First-principles data

| Crystal | Space group | System | Theory | Result |
|---|---|---|---|---|
| SrGa2Sn3 | Pnma | - | DFT (r2SCAN) | formation energy -0.31 eV/atom |
| Ti12Cr12C5 | F-43m | - | DFT (r2SCAN) | atomic volume 13.4 A^3/atom |
| FePdSb4 | P21212 | - | DFT (r2SCAN) | atomic volume 22.2 A^3/atom |
| ScOsO4 | P21212 | - | hybrid DFT (HSE06) | computed E_gap 1.76 eV |
| Ag2Hg2GeO5 | I41/amd | - | r2SCAN+rVV10 | atomic volume 14.2 A^3/atom |
| GaGe2Bi | R3m | - | DFT (r2SCAN) | ρ 6.42 g/cm³; ΔE vs. competing phases 94 meV per atom; cohesive energy 3.14 eV/atom; total DOS at the Fermi energy 0.09 per eV per atom |
| LaBiSnS5 | Pmc21 | - | r2SCAN+rVV10 | ρ 5.79 g/cm³; ΔE vs. competing phases 34 meV per atom; cohesive energy 4.32 eV/atom |
| Al3BC3 | P63/mmc | - | diffusion Monte Carlo on cohesion (with LDA's fixed nodes) | E_coh (DMC) 5.88 eV/atom |
| NiCoO3 | R3 | - | r2SCAN+U | ρ 6.27 g/cm³; ΔE vs. competing phases 54 meV per atom |
| Y2ZrN2S2 | I4/mcm | - | r2SCAN+rVV10 | computed E_gap 1.85 eV |
| Al2Si | P21/m | - | DFT (r2SCAN) | ρ 2.56 g/cm³; ΔE vs. competing phases 41 meV per atom; cohesive energy 3.91 eV/atom; total DOS at the Fermi energy 0.23 per eV per atom |
| Mn3Ir | I4/mmm | (112) face | DFT (r2SCAN) | surface energy per unit area 1.81 J/m2 |
| ScTi3O6 | P-62m | - | r2SCAN+U | computed E_gap 0.00 eV |
| Co2GaB | Amm2 | - | DFT (r2SCAN) | maximum local magnetic moment 1.26 μB; μ_0M_s 0.00 T; absolute DOS spin polarization at EF 0.00 %; ferromagnetic stabilization energy relative to the lowest competing magnetic order -13 meV per magnetic atom |
| LaPd2VO6 | P42/nbc | - | DFT (r2SCAN) | magnetic moment 0.00 μ_B/atom |
| CaSn3 | Pm-3m | - | DFT-PBEsol | rigidity modulus 28 GPa; elastic modulus (E) 72 GPa |
| LiBa2Ge3 | P6/mmm | - | DFT (r2SCAN) | magnetic moment 0.00 μ_B/atom |
| Zr3O2 | Cmc21 | - | DFT (r2SCAN) | atomic volume 14.8 A^3/atom |
| Zr6AlGe | P-1 | - | DFT (r2SCAN) | formation energy -0.41 eV/atom |
| BiTiO3 | Ima2 | - | r2SCAN+U+rVV10 | ρ 7.51 g/cm³; ΔE vs. competing phases 66 meV per atom; total DOS at the Fermi energy 0.06 per eV per atom |
| LaAlGeS5 | P21/c | - | r2SCAN+rVV10 | computed lowest direct bandgap 2.21 eV |
| Pd9Pb | P4/mmm | (113) face | DFT (r2SCAN) | surface energy per unit area 1.43 J/m2 |
| CaF2 | P42/mnm | - | r2SCAN+U | magnetic moment 0.00 μ_B/atom |
| ScNb(BO3)2 | R-3 | - | DFT (r2SCAN) | maximum local magnetic moment 1.05 μB; μ_0M_s 0.00 T; ferromagnetic stabilization energy relative to the lowest competing magnetic order -7 meV per magnetic atom |